crystal, symmetry, method, theoretical band gap [eV]
aluminium arsenate, #82, HSE06, 6.52
ordered In0.5Ga0.25Al0.25P0.5As0.5, #8, GW (G0W0 from HSE06), 1.66